Simulation summary

AuSe<sub>3</sub>W [P2<sub>1</sub>/m, #11] / r²SCAN+rVV10 / density 9.22 g/cm³ / formation energy ΔE<sub>cp</sub> relative to the most competing phases 38 meV/atom / crystal binding energy relative to isolated atoms 4.43 eV per atom / Fermi-level density of states 0.01 per eV per atom
Co2Ga3 [I4/mmm] / r²SCAN / density 7.90 g/cm³ / formation energy ΔE<sub>cp</sub> relative to the most competing phases 70 meV/atom / crystal binding energy relative to isolated atoms 3.72 eV per atom / Fermi-level density of states 0.41 per eV per atom
monoclinic AgO / r²SCAN+U / density 7.60 g/cm³ [lab value: density = 7.4 g/cm³ (pycnometer)]
MgAl2SiN4 [Pmn21] / r²SCAN / density 3.22 g/cm³ / crystal binding energy relative to isolated atoms 5.59 eV per atom
Ti2SnO6 [P42/mnm] / r²SCAN+rVV10 / density 5.26 g/cm³ / formation energy ΔE<sub>cp</sub> relative to the most competing phases 35 meV/atom / crystal binding energy relative to isolated atoms 6.25 eV per atom
O<sub>5</sub>Sn<sub>2</sub>TaTl<sub>2</sub> [P2<sub>1</sub>/c, #14] / r²SCAN / density 8.46 g/cm³ / formation energy ΔE<sub>cp</sub> relative to the most competing phases 27 meV/atom / crystal binding energy relative to isolated atoms 5.06 eV per atom / Fermi-level density of states 0.12 per eV per atom
H<sub>12</sub>Mg<sub>3</sub>Rh<sub>2</sub> [Pn-3, #201] / r²SCAN / density 3.43 g/cm³ / formation energy ΔE<sub>cp</sub> relative to the most competing phases 9 meV/atom / crystal binding energy relative to isolated atoms 2.91 eV per atom
GeSnSr [P-3m1, #164] / r²SCAN+rVV10 / density 5.37 g/cm³ / formation energy ΔE<sub>cp</sub> relative to the most competing phases 10 meV/atom / crystal binding energy relative to isolated atoms 3.76 eV per atom / Fermi-level density of states 0.08 per eV per atom
Sn2GeAs4 [R-3] / r²SCAN+rVV10 / density 5.99 g/cm³ / formation energy ΔE<sub>cp</sub> relative to the most competing phases 86 meV/atom / crystal binding energy relative to isolated atoms 3.31 eV per atom / Fermi-level density of states 0.10 per eV per atom
CaNiMoO4(O2) [P-1] / r²SCAN+U / density 4.57 g/cm³ / formation energy ΔE<sub>cp</sub> relative to the most competing phases 63 meV/atom
Ba<sub>2</sub>Cu<sub>2</sub>Se<sub>3</sub> [P-1, #2] / r²SCAN / density 4.93 g/cm³ / formation energy ΔE<sub>cp</sub> relative to the most competing phases 52 meV/atom / crystal binding energy relative to isolated atoms 4.16 eV per atom
LiS<sub>3</sub>Sc<sub>2</sub> [P-3m1, #164] / r²SCAN / density 3.00 g/cm³ / formation energy ΔE<sub>cp</sub> relative to the most competing phases 18 meV/atom / crystal binding energy relative to isolated atoms 5.13 eV per atom / Fermi-level density of states 0.26 per eV per atom
rock-salt PbSe / r²SCAN / density 8.06 g/cm³ / formation energy ΔE<sub>cp</sub> relative to the most competing phases -370 meV/atom / crystal binding energy relative to isolated atoms 3.35 eV per atom [lab value: density = 8.1 g/cm³ (clausthalite, 288 K), cohesive energy = 523 kJ/mol, or 2.71 eV per atom (heats of formation)]
AuCs [P6<sub>3</sub>/mmc, #194] / r²SCAN / density 6.78 g/cm³ / crystal binding energy relative to isolated atoms 2.41 eV per atom / Fermi-level density of states 0.327 per eV per atom [lab value: AuCs (CsCl type, Pm-3m): density = 7.065 g/cm³]
Co<sub>3</sub>Mn [P4/mmm, #123] / r²SCAN / density 8.35 g/cm³ / formation energy ΔE<sub>cp</sub> relative to the most competing phases -12 meV/atom / crystal binding energy relative to isolated atoms 4.48 eV per atom / Fermi-level density of states 0.47 per eV per atom
MnHf2TaN5 [P1] / r²SCAN / density 9.68 g/cm³ / formation energy ΔE<sub>cp</sub> relative to the most competing phases 21 meV/atom / crystal binding energy relative to isolated atoms 6.75 eV per atom
Bi<sub>2</sub>GaZr<sub>5</sub> [P4/mmm, #123] / r²SCAN+rVV10 / density 8.89 g/cm³ / formation energy ΔE<sub>cp</sub> relative to the most competing phases 270 meV/atom / crystal binding energy relative to isolated atoms 5.06 eV per atom / Fermi-level density of states 0.72 per eV per atom
DyK3F6 [P-3m1, no. 164] / r²SCAN / density 3.82 g/cm³ / formation energy ΔE<sub>cp</sub> relative to the most competing phases 38 meV/atom
Nb5N2 [R-3m] / r²SCAN / density 8.09 g/cm³ / formation energy ΔE<sub>cp</sub> relative to the most competing phases 187 meV/atom / crystal binding energy relative to isolated atoms 6.68 eV per atom / Fermi-level density of states 0.59 per eV per atom
HoO<sub>4</sub>V [I4<sub>1</sub>/a, #88] / GGA-PBEsol / density 6.76 g/cm³ / formation energy ΔE<sub>cp</sub> relative to the most competing phases 25 meV/atom
Au<sub>7</sub>Fe<sub>2</sub>Nb [P4/mmm, #123] / r²SCAN / density 15.12 g/cm³ / formation energy ΔE<sub>cp</sub> relative to the most competing phases 178 meV/atom / crystal binding energy relative to isolated atoms 3.84 eV per atom / Fermi-level density of states 0.56 per eV per atom
InNi<sub>3</sub>P<sub>5</sub> [P2/m, #10], non-spin-polarized / r²SCAN+rVV10 / density 5.63 g/cm³ / crystal binding energy relative to isolated atoms 4.22 eV per atom / Fermi-level density of states 0.324 per eV per atom
Ba<sub>2</sub>Cl<sub>3</sub>F<sub>13</sub> [P1, #1] / r²SCAN / density 3.11 g/cm³ / crystal binding energy relative to isolated atoms 2.90 eV per atom
MgN<sub>2</sub>Zr [I4<sub>1</sub>/amd, #141] / r²SCAN / density 5.21 g/cm³ / formation energy ΔE<sub>cp</sub> relative to the most competing phases -112 meV/atom / crystal binding energy relative to isolated atoms 5.85 eV per atom